{"formula": "Pb4GeTe5", "sg": "R-3m", "case": "(11-20)-oriented surface, thickness t = 8.9 Å", "xc": "r2SCAN meta-GGA", "average nearest-neighbor distance [Å]": 2.979, "vertical distance between the film's topmost and bottommost nuclei [Å]": 7.194, "minimum atomic pair distance r_min [Å]": 2.762}
{"formula": "MgZr2Sn", "sg": "I4/mmm", "case": "(100)-oriented surface, thickness t = 8.6 Å", "xc": "WC", "remark": "doubtful: it includes the strain energy of another functional's geometry", "surface formation energy [J/m2]": 1.50}
{"formula": "Ta3CuAu2Zn6", "sg": "Cmmm", "xc": "r2SCAN+rVV10", "average DOS within approximately ±0.4 eV of the Fermi level [states/eV per atom]": 0.341, "ΔH_mix relative to TaCuZn2 (P4/mmm) and TaAuZn2 (P4/mmm) [meV atom⁻¹]": -4.080}
{"formula": "MnP-type PtSi", "xc": "DFT-LDA", "average DOS within approximately ±0.4 eV of the Fermi level [states/eV per atom]": 0.256}
{"formula": "Pt4NiCu4", "sg": "I4/mmm", "case": "(001)-oriented surface, thickness t = 7.3 Å", "xc": "EAM (force field)", "surface formation energy [J/m2]": 2.33}
{"formula": "MnZn2O3", "sg": "Cc", "case": "selenium replacing oxygen (site 1 of 3), sublattice concentration 1/18", "xc": "r2SCAN meta-GGA", "substitutional energy [eV]": 2.60}
{"formula": "La8AsP2NS3", "sg": "C2/m", "xc": "r2SCAN meta-GGA", "average DOS within approximately ±0.4 eV of the Fermi level [states/eV per atom]": 0.601, "ΔH_mix relative to La8P3NS3 (R-3m) and La8As3NS3 (R-3m) [meV atom⁻¹]": 1.449}
{"formula": "VSb3Se8", "sg": "R-3m", "xc": "rVV10", "ΔE_f [eV/atom]": -0.26}
{"formula": "ordered Ta0.25Nb0.75P2", "sg": "P1", "xc": "DFT (PBEsol)", "theoretical VBM–CBM gap [eV]": 0.00}
{"formula": "InAl2PSb2", "sg": "P3m1", "xc": "PET-MAD-S 1.6 (machine-learned potential)", "remark": "without LO-TO splitting", "maximum zone-center phonon frequency (no LO-TO splitting) [cm⁻¹]": 356}
{"formula": "LaIr2Al2", "case": "(100) film, about 8 Å thick (on the ordered crystal's own axes)", "xc": "HSE06 hybrid DFT", "average DOS within approximately ±0.2 eV of the Fermi level [states/eV per atom]": 0.444}
{"formula": "SrHfB2C2", "sg": "P-3m1", "case": "N substituting for C, 1 in 8", "xc": "MACE-MPA-0 (machine-learned potential)", "substitutional energy [eV]": 0.65}
{"formula": "BaPt3As", "sg": "C2/c", "case": "Au substituting for Pt (9-fold site), 1 in 18", "xc": "r2SCAN meta-GGA", "lattice parameter along the a axis [Å]": 6.415, "unit-cell parameter b [Å]": 10.79, "cell parameter along the c axis [Å]": 5.930, "mean distance between the dopant and the closest atom [Å]": 2.635, "relative change in volume per atom [%]": 0.744}
{"formula": "Cs2AsF5", "sg": "I4mm", "case": "(100)-oriented surface, thickness t = 16.5 Å", "xc": "r2SCAN meta-GGA", "average nearest-neighbor distance [Å]": 2.194, "vertical distance between the film's topmost and bottommost nuclei [Å]": 15.80, "minimum atomic pair distance r_min [Å]": 1.783}
{"formula": "corundum-type In2S3", "case": "tellurium replacing indium, sublattice concentration 1/16", "xc": "r2SCAN meta-GGA", "substitutional energy [eV]": 3.52}
{"formula": "Ca2Pt4ZnSn3", "sg": "C222", "case": "indium replacing tin (4-fold site), sublattice concentration 1/9", "xc": "BEEF-vdW", "average DOS within approximately ±0.4 eV of the Fermi level [states/eV per atom]": 0.496}
{"formula": "TaIr", "sg": "Pmma", "case": "lead replacing iridium (site 2 of 2), sublattice concentration 1/12", "xc": "HSE12", "average DOS within approximately ±0.4 eV of the Fermi level [states/eV per atom]": 0.542}
{"formula": "LiTiP2O7", "sg": "P21", "case": "arsenic replacing phosphorus (site 2 of 2), sublattice concentration 1/8", "xc": "mBEEF", "remark": "doubtful: it includes the strain energy of another functional's geometry", "substitutional energy [eV]": 3.52}
{"formula": "BaHfS3", "sg": "R-3c", "case": "(10-10)-oriented surface, thickness t = 6.1 Å", "xc": "r2SCAN+SOC", "remark": "doubtful: it includes the strain energy of another functional's geometry", "surface formation energy [J/m2]": 0.69}
{"formula": "K2N2F", "sg": "P-1", "case": "carbon replacing nitrogen, sublattice concentration 1/14", "xc": "HSE06 hybrid DFT", "substitutional energy [eV]": -0.89}
{"formula": "CsLuTe2", "sg": "R-3m", "case": "(11-20)-oriented surface, thickness t = 8.8 Å", "xc": "EV93", "theoretical direct band gap [eV]": 2.008}
{"formula": "La5Ni2Sb", "sg": "Fmmm", "case": "Si substituting for Sb, 1 in 4", "xc": "SOGGA", "average DOS within approximately ±0.4 eV of the Fermi level [states/eV per atom]": 1.170}
{"formula": "Ba4Ag3Ga", "sg": "Pmm2", "xc": "mBEEF", "average DOS within approximately ±0.4 eV of the Fermi level [states/eV per atom]": 0.792}
{"formula": "W2Mo", "case": "(101) thin film, ~12 Å thick ({310} of the parent cubic lattice), outermost W replaced by Cr", "xc": "DFT (PBEsol)", "net spin moment [μ_B/atom]": 0.26}